Calculated properties

When the ZnPt2SrGe(100) surface [I-4m2, tetragonal] (10.8 Å film) is calculated with hybrid DFT (HSE06) (remark: doubtful: it includes the strain energy of another functional's geometry), the γ_surf is 1.0 J/m².